Computed values

Q: What does PBE0 give for SiH$_{3}$Br (space group Cmc2$_{1}$, No. 36)?
A: The theoretical smallest direct gap is 6.934 eV.

Task: estimate the r2SCAN+D4 result for Al$_{4}$NAs$_{3}$ (space group Amm2, No. 38) ((001) biaxial strain, ε = +1%) (remark: doubtful: the average over energy may be far from the value at the Fermi level itself, and can even change the other way).
Answer: density of states within about 0.2 eV of the Fermi energy 0.079 states/eV per atom

Task: estimate the PBEsol result for Rb$_{2}$GeF$_{2}$Cl$_{4}$ (space group C2/m, No. 12).
Answer: min. optical phonon freq. at Γ (imag. as negative) -31.21 cm^-1, mean clamped-ion dielectric constant 2.578 and long-wavelength refractive index n$_{∞}$ averaged over polarisation directions 1.605

Q: What does HSE06 give for CdTiTeO6 (space group P312)?
A: The mean atomic volume is 12.4 Å^3/atom.

Task: estimate the HSE06 result for BeCdSi$_{2}$Bi$_{4}$ (space group I-4, No. 82).
Answer: density of states within about 0.2 eV of the Fermi energy 0.010 states/eV per atom

Task: estimate the GLLB-SC result for Cd$_{2}$Zn$_{4}$S$_{2}$TeSe$_{3}$ (space group C2, No. 5).
Answer: CBM effective mass 0.13 m_0

Task: estimate the rev-vdW-DF2 result for SnGeS$_{2}$ (space group Pm, No. 6).
Answer: bulk modulus K 28 GPa

Q: What does HISS give for Cu$_{5}$Si (space group P-62m, No. 189)?
A: The bulk modulus K is 139 GPa.